{"compound": "orthorhombic ZnInAsTe", "space_group": "Pmn21", "method": "G0W0@r2SCAN (with r2SCAN's spin-orbit coupling added)", "computed G0W0+SOC direct band gap [eV]": 1.15, "lowest direct bandgap relative to the fundamental bandgap (one-shot GW with spin-orbit interaction) [eV]": 0.00}